Within RPBE against the same mixture relaxed again, Ca4Al2Si2O11 in No. 5 (compare: mixture) is found to have a RPBE reaction energy for formation from the competing phases of 99 meV/atom.
Sc2Ni2Pb in No. 65 (compare: mixture) was studied in RPBE against the same mixture relaxed again, where its RPBE reaction energy for formation from the competing phases equals -15 meV/atom.
TiGeO4 in I41md (compare: mixture) was studied in RPBE against the same mixture relaxed again, where its RPBE reaction energy for formation from the competing phases equals 60 meV/atom.
NaCl-type ThS (compare: mixture) was studied in RPBE against the same mixture relaxed again, where its RPBE reaction energy for formation from the competing phases equals -101 meV/atom.
Within RPBE against the same mixture relaxed again, SbSe2 in No. 12 (compare: mixture) is found to have a RPBE reaction energy for formation from the competing phases of 4 meV/atom.
Within RPBE against the same mixture relaxed again, Fe3B2 in No. 127 (compare: mixture) is found to have a RPBE reaction energy for formation from the competing phases of 36 meV/atom.
TiCoPt in No. 63 (compare: mixture) was studied in RPBE against the same mixture relaxed again, where its RPBE reaction energy for formation from the competing phases equals -5 meV/atom.